DFT results

Compound  Case  Functional  Remark  IIR per cell (E ⊥ surface) [km/mol]
hydroxylated α-cristobalite SiO₂(101) (single silanols, 4.9 OH/nm²)  band of the bend of OH bonded to Si (mixed with the Si-O stretch of OH bonded to Si; motion of the slab's own bonds; 2 modes per cell) at the reacting site before the step O-HfBr3* + H → O-HfBr2* + HBr (earlier: HfBr4 binds at O-H and loses Br as HBr), simulation cell of 1.6 nm²  DFT-PBEsol  not checked against measurements; less sure, as it couples to atoms that were held  68